We ran LDA on NaTi$_5$Se$_8$ [C2/m] and found that its mean density of states in a window of roughly ±0.4 eV centred on E$_F$ is 0.723 states/eV per atom.

We ran vdW-DF-cx on a neutral Sn vacancy (VSn) (site 1 of 3) in Rh$_6$BSn$_4$ [P6$_3$/mmc] (44-atom simulation cell) and found that its mean density of states in a window of roughly ±0.4 eV centred on E$_F$ is 0.461 states/eV per atom.

When Ir2RhGa4 [I4/mmm] is calculated with r2SCAN, the mean density of states in a window of roughly ±0.4 eV centred on E$_F$ is 0.403 states/eV per atom.

When Ti6AlGaC [F-43m] is calculated with PBEsol, the mean density of states in a window of roughly ±0.4 eV centred on E$_F$ is 1.070 states/eV per atom, the spin polarisation near the Fermi level is -3.63 %, the maximum local spin moment is 0.154 μB and the mixing energy relative to Ti$_6$Ga$_2$C and Ti$_6$Al$_2$C in the Fm-3m structure is 1.313 meV/atom.

When a neutral Ir vacancy (VIr) (site 2 of 3) in LaIr$_2$Ge [I4$_1$/amd] (32-atom simulation cell) is calculated with r2SCAN, the mean density of states in a window of roughly ±0.4 eV centred on E$_F$ is 0.434 states/eV per atom.

We ran HSE06 on La substituting for Ta (6-fold site) in Ta4AlC3 [P63/mmc] (4.17% La) and found that its mean density of states in a window of roughly ±0.4 eV centred on E$_F$ is 0.223 states/eV per atom.

We ran MS-PBEl on D022 VAl3 [I4/mmm] (remark: doubtful: the average over energy may be far from the value at the Fermi level itself, and can even change the other way) and found that its mean density of states in a window of roughly ±0.4 eV centred on E$_F$ is 0.258 states/eV per atom.

We ran r2SCAN+SOC on a Sb-on-Zr substitution (SbZr) (6-fold site) in Zr$_3$AlC$_2$ MAX phase [P6$_3$/mmc] (substitution level 1/18) and found that its mean density of states in a window of roughly ±0.4 eV centred on E$_F$ is 0.327 states/eV per atom.

When an Al-on-Ni substitution (AlNi) (site 1 of 5) in Fe$_3$Ni$_5$ [R3m] (20% Al substitution) is calculated with r2SCAN, the mean density of states in a window of roughly ±0.4 eV centred on E$_F$ is 0.886 states/eV per atom, the spin polarisation near the Fermi level is -63.94 %, the total magnetic moment per cell is 10.38 μB and the maximum local spin moment is 2.782 μB.

When Fe$_2$SnBiO$_6$ [R3] is calculated with HSE06 (remark: not the ground state), the mean density of states in a window of roughly ±0.4 eV centred on E$_F$ is 0.002 states/eV per atom and the maximum local spin moment is 4.122 μB.

When a Mo-on-Ti substitution (MoTi) (site 2 of 3) in Ti$_3$WAl$_2$C$_2$ [P3m1] (substitution level 1/12) is calculated with AM05, the mean density of states in a window of roughly ±0.4 eV centred on E$_F$ is 0.425 states/eV per atom.

When Hf3Ti3Si4 [Amm2] is calculated with r2SCAN, the mean density of states in a window of roughly ±0.4 eV centred on E$_F$ is 0.661 states/eV per atom and the mixing energy relative to Hf$_3$Si$_2$ and Ti$_3$Si$_2$ in the P4/mbm structure is 35.89 meV/atom.

We ran PBEsol on a neutral Ti vacancy (VTi) in Ti$_2$Pt$_2$Pd [P4/mbm] (30-atom simulation cell) and found that its mean density of states in a window of roughly ±0.4 eV centred on E$_F$ is 0.758 states/eV per atom.

When a Sn-on-P substitution (SnP) in MgIn$_2$P$_2$ [P6$_3$/mmc] (substitution level 1/16) is calculated with PBEsol, the mean density of states in a window of roughly ±0.4 eV centred on E$_F$ is 0.147 states/eV per atom.

We ran LDA (VWN) on TaTiNb$_4$Ge$_4$ [P4/m] and found that its mean density of states in a window of roughly ±0.4 eV centred on E$_F$ is 0.533 states/eV per atom.

We ran PBEsol on C substituting for N (next to 1 Al) in Ga2AlNAs2 [P3m1] (25% C) and found that its mean density of states in a window of roughly ±0.4 eV centred on E$_F$ is 0.176 states/eV per atom.